thermal ALD of Ni2Si on Ni-terminated δ-Ni2Si(100) (b < a < c setting) using Ni(PF3)4 followed by SiH3N(CH3)2, doses: 10 Pa for 2 s then 100 Pa for 10 s, with 5 s purges / a mean-field microkinetic model on RPBE//rev-vdW-DF2 (worse than guessing on published processes) (remark: this model missed its lab check; growth from the precursor alone may be false; saturation is unsure, as dense layers rebuild the surface; no growth of Ni2Si; that may be false, as this functional puts deposition too far uphill) / net areal density of Ni atoms added per cycle at 100 °C: 0.00 atoms/nm² / net areal density of Si atoms added per cycle at 100 °C: 0.00 atoms/nm² / net areal density of Ni atoms added per cycle at 200 °C: 0.00 atoms/nm² / net areal density of Si atoms added per cycle at 200 °C: 0.00 atoms/nm² / net areal density of Ni atoms added per cycle at 300 °C: 0.00 atoms/nm² / net areal density of Si atoms added per cycle at 300 °C: 0.00 atoms/nm²
thermal ALD of NiSi2 on Si-terminated NiSi2(111) from Ni(dmap)2, then Si2Cl6, then H2, doses: 10 Pa for 2 s then 100 Pa for 10 s then 100 Pa for 10 s, with 5 s purges, dmap: 1-dimethylamino-2-propoxide / a mean-field microkinetic model on optB88-vdW//rev-vdW-DF2 (worse than guessing on published processes) (remark: this model missed its lab check; growth from the precursor alone may be false; the model has no sink for the precursor's carbon, so any that stays limits growth; some by-products' volatility is assumed; saturation is unsure, as dense layers rebuild the surface; no growth of NiSi2, with solid SiO2 favoured; that may be false, as this functional puts deposition too far uphill) / net areal density of Ni atoms added per cycle at 100 °C: 0.00 atoms/nm² / net areal density of Si atoms added per cycle at 100 °C: 0.00 atoms/nm² / net areal density of Ni atoms added per cycle at 400 °C: 0.00 atoms/nm² / net areal density of Si atoms added per cycle at 400 °C: 0.00 atoms/nm²
thermal atomic layer deposition of NiSi on the Ni/Si-terminated NiSi(111) surface using Ni(iPr-DAD)2 followed by SiH3N(CH3)2, doses: 10 Pa for 2 s then 100 Pa for 10 s, with 5 s purges, iPr-dad: 1,4-diisopropyl-1,4-diazabutadiene / a mean-field microkinetic model on rev-vdW-DF2 (worse than guessing on published processes) (remark: this model missed its lab check; growth from the precursor alone may be false; the model has no sink for the precursor's carbon, so any that stays limits growth; no growth of NiSi, with solid SiC favoured; that may be false, as this functional puts deposition too far uphill) / net areal density of Ni atoms added per cycle at 400 °C: 0.00 atoms/nm² / net areal density of Si atoms added per cycle at 400 °C: 0.00 atoms/nm²